tetragonal Ti₂Os₄SnGe [P4/mmm] was studied in DFT (r2SCAN), where its formation energy equals -0.36 eV/atom.

tetragonal BaCo₂Si₂ [I4/mmm] was studied in DFT (r2SCAN), where its formation energy equals -0.41 eV/atom.

Within DFT (r2SCAN), hexagonal silicon arsenide [P6₃/mmc] is found to have a formation energy of -0.11 eV/atom.

Within r²SCAN+rVV10, Ca2SnGeTe4 [R3m] is found to have a formation energy of -1.00 eV/atom.